Simulation summary

crystal, symmetry, case, functional, result, experiment
Co (cobalt metal), No. 191, "(0001)-oriented surface, 11.2 Å thick layer", PBEsol+DMFT, computed band gap 0.00 eV, "bulk Co (P63/mmc): band gap = 0 eV (a metal, no gap)"
WC-type zirconium monotelluride, -, "substitutional Ca impurity at the Zr site, dopant: Ca, 5.56%", r2SCAN, density of states within about 0.4 eV of the Fermi level 0.387 states/eV per atom, -
LuY₆LaSi₈, No. 8, -, optB88-vdW, density of states within about 0.4 eV of the Fermi level 0.624 states/eV per atom, -
ZrHf₄STe₉, No. 8, -, r2SCAN+D3(BJ)-ATM, energy of formation -1.08 eV per atom, -